1. Pt1 Si2 Ti1 [Pmmm, #47], -3% [010] uniaxial strain: LAK atomic volume 14.3 A^3/atom
2. YNi2Ge2 [I4/mmm]: HSE06 hybrid DFT atomic volume 15.9 A^3/atom
3. Al6 As2 P1 Sb3 [Cm, #8]: PET-MAD-S 1.6 (machine-learned potential) atomic volume 25.7 A^3/atom
4. Al1 Co6 Cu3 In2 [C2/m, #12]: PET-OMat-S (machine-learned potential) atomic volume 12.9 A^3/atom
5. K2 Se1 Sn1 Te1 [P2_1/m, #11]: PET-OMAD-S (machine-learned potential) atomic volume 38.3 A^3/atom
6. Cu4 Fe1 Ni4 [I4/mmm, #139]: DFT (PBEsol) atomic volume 10.9 A^3/atom
7. Mg1 Se5 Te2 Zn6 [R3m, #160]: r2SCAN meta-GGA atomic volume 24.9 A^3/atom
8. B6 Ti1 V1 [Cm, #8]: SOGGA atomic volume 7.9 A^3/atom